COOH/Ru(10-15) precovered with dmpd at a density of 1.2 nm⁻² (1.69 nm² cell, dmpd: 2,4-dimethylpentadienyl) was studied in rev-vdW-DF2, where its nearest surface Ru distance from adsorbate O equals 2.14 Å, its nearest surface Ru distance from adsorbate C equals 2.02 Å, its longest O–C bond in the adsorbed species equals 1.35 Å and its d(O–H) in the adsorbate equals 0.98 Å.